First-principles data

formula & case & theory & remark & result \\
\hline
diamond (C) & Os substitutional, energetically preferred configuration in each charge state & HSE06 & a charge isn't stable at this strain & defect level (0/-1) above E_v with +2% biaxial strain in the (001) plane, in the energetically preferred orientation 4.730 eV \\
zinc-blende SiC & complex of B substituting for C and B substituting for Si, energetically preferred configuration in each charge state & HSE06 & a charge isn't stable at this strain; not checked against measurements & defect level (+1/0) above E_v with +2% biaxial strain in the (001) plane, in the energetically preferred orientation -0.072 eV \\